Simulation summary

| Formula | Space group | Method | Remark | Bulk elastic modulus [GPa] |
|---|---|---|---|---|
| rock-salt magnesium telluride | - | HSE12 | - | 51 |
| ScZn2Ga | P4/mmm | MACE-MPA-0 (machine-learned potential) | - | 88 |
| Ba2CaO3 | Immm | DFT (r2SCAN) | - | 81 |
| Rb2Cd2OSe2 | C2/m | DFT-PBEsol | - | 26 |
| K3AgAu2As2 | C2/m | DFT (r2SCAN) | - | 26 |
| LaYCu2Si2 | P-3m1 | DFT-PBEsol | - | 97 |
| Pd2PtAl | P4/mmm | DFT-PBEsol | - | 212 |
| Mo2PtC | P-3m1 | PET-OMAD-S (machine-learned potential) | - | 269 |
| Y3PdAg2 | P4/mmm | DFT-PBEsol | - | 83 |
| Y3Sc2InN6 | C2/m | DFT-PBEsol | - | 180 |
| TiWNiCu | P4mm | PET-OMat-S (machine-learned potential) | - | 178 |
| Ti3Ru2Au | P4/mmm | PET-OMat-S (machine-learned potential) | - | 173 |
| Ca5ZnIn4 | P4/mmm | PET-OMat-S (machine-learned potential) | doubtful: it relaxed to a cell whose proportions differ from the given one's by over 8% | 32 |
| Ti4ZnN3 | P6_3/mmc | hybrid DFT (HSE06) | - | 205 |
| Zr2O | Pnnm | DFT-PBEsol | - | 169 |
| Zr4C2TeSe | P-6m2 | MACE-MPA-0 (machine-learned potential) | - | 150 |
| In5GaAs2Sb4 | C2 | PET-MAD-S 1.6+D3(BJ) (machine-learned potential) | - | 49 |
| Ga5AlN3Sb3 | Cm | MACE-MPA-0 (machine-learned potential) | - | 57 |
| LiRhSe2 | P-3m1 | PET-MAD-S 1.6 (machine-learned potential) | - | 64 |
| Sr2SbBr | I4_1/amd | vdW-DF2 | - | 28 |
| HfZr3Ti4Pd4 | I4mm | PET-OMat-S (machine-learned potential) | - | 126 |
| In3GaSb2As2 | Amm2 | PET-MAD-S 1.6 (machine-learned potential) | - | 47 |
| MgCd3Te2Se2 | Cmm2 | MACE-MPA-0+D3(BJ) (machine-learned potential) | - | 42 |
| HfVGa | P4/nmm | PET-MAD-S 1.6 (machine-learned potential) | - | 134 |
| Pt2NiGe4 | R-3m | DFT-PBEsol | - | 143 |
| Mg2Zn3Se5 | I-4m2 | DFT-PBEsol | - | 57 |
| Sr4Mn3ReSi4 | I-42m | DFT (r2SCAN) | - | 27 |
| La4PdPSeS | P2/m | DFT (r2SCAN) | - | 72 |
| RuPt2Au | R-3m | DFT-PBEsol | - | 260 |
| BaHfAs2 | C2/m | PET-OMat-S (machine-learned potential) | - | 65 |
| Y3GeC | Cmcm | DFT-PBEsol | - | 81 |
| CuBSe2 | Pna21 | SevenNet-l3i5 (machine-learned potential) | - | 71 |